Calculated properties

Calculations on BaPdAuIn₂(101) surface [P4/nmm] (Ba termination above PdIn) with DFT-r2SCAN yield a work function of 2.73 eV.

With DFT-r2SCAN, we obtain for RhIn₃(111) surface [P4₂/mnm] (half a layer of In termination above In) a work function of 4.11 eV.

Calculations on the (010) surface of HfFe6Ga6 [Immm] (ending in HfGa4 over Ga) with DFT-r2SCAN yield a work function of 4.73 eV.

Calculations on Sc₃FeC₄(101) surface [Immm] (half a layer of Sc termination above Sc and 2 C) with DFT-r2SCAN yield a work function of 3.05 eV.